Simulation summary

When AgGaBr2I2 (P1, No. 1) is calculated with DFT (PBEsol), the mean electronic relative permittivity is 4.113 and the long-wavelength refractive index (mean over directions) is 2.028. We ran r²SCAN+D3(BJ) on K2TlVSe4 (I-42m, No. 121) (pressure: 1.5 GPa) and found that its mean electronic relative permittivity is 6.310 and its long-wavelength refractive index (mean over directions) is 2.512. We ran N12 on K2TaSCl5 (I4mm, No. 107) (cell parameters taken from Rb2TaSCl5) and found that its mean electronic relative permittivity is 3.047, its long-wavelength refractive index (mean over directions) is 1.746 and its birefringence (extraordinary less ordinary index) is 0.065. We ran r2SCAN meta-GGA on BeCdSnSiP4 (I-4, No. 82) and found that its mean electronic relative permittivity is 9.799 and its long-wavelength refractive index (mean over directions) is 3.130. We ran DFT (PBEsol) on In3Ga2Al2P7 (I-4m2, No. 119) (remark: doubtful) and found that its mean electronic relative permittivity is 10.18, its mean lattice thermal conductivity at 300 K is 24.35 W/(m K), its lattice thermal conductivity across the c axis at 300 K is 29.23 W/(m K), its mean lattice thermal conductivity at 300 K with a single isotope of each element is 24.60 W/(m K) and its long-wavelength refractive index (mean over directions) is 3.191. When AgHgPSe4 (Pc) is calculated with r²SCAN+D3(BJ)-ATM, the mean electronic relative permittivity is 8.380 and the long-wavelength refractive index (mean over directions) is 2.895. We ran r2SCAN meta-GGA on Sc2TaNbO8 (C2, No. 5) and found that its mean electronic relative permittivity is 5.022 and its long-wavelength refractive index (mean over directions) is 2.241. We ran r2SCAN meta-GGA on Cs2NaAlF6 (Fm-3m, No. 225) and found that its mean electronic relative permittivity is 2.209, its long-wavelength refractive index (mean over directions) is 1.486 and its birefringence (extraordinary less ordinary index) is 0.000.